First-principles data

TeSeO₄(021) surface [Pbam, orthorhombic] by r2SCAN+rVV10 => VBM depth below vacuum 7.56 eV
Ge₃Te₂Se(100) surface [Pnma, orthorhombic] by r2SCAN+rVV10 => VBM depth below vacuum 4.46 eV
C5H8ON2F4 [C2/c], (111) surface by r2SCAN+rVV10 => VBM depth below vacuum 6.18 eV
TlO(0001) surface [R3̄m, rhombohedral] by r2SCAN => VBM depth below vacuum 4.99 eV
Sr₃Al₂O₆(010) surface [P2₁/c, monoclinic] by r2SCAN => VBM depth below vacuum 3.82 eV
TmBiO₃(111) surface [C2/c, monoclinic] by r2SCAN (remark: 4f levels left out) => VBM depth below vacuum 5.54 eV
PbSi₂Se₂(0001) surface [P3̄m1, trigonal] by r2SCAN+rVV10 => VBM depth below vacuum 3.78 eV
Si₄BC₄P(112̄0) surface [R3m, rhombohedral] by r2SCAN => VBM depth below vacuum 5.34 eV
Ca₄NiO₅(312̄) surface [C2/m, monoclinic] by r2SCAN => VBM depth below vacuum 3.86 eV
SiSF8 [R3m], (11-20) surface by r2SCAN+rVV10 => VBM depth below vacuum 8.95 eV
Ca2Ta2O7 [P21], (001) surface by r2SCAN => VBM depth below vacuum 6.43 eV
hexagonal diamond Si [P63/mmc], (21-30) surface by r2SCAN => VBM depth below vacuum 5.14 eV; vs measured: Si (Fd-3m): ionisation energy = 5.35 eV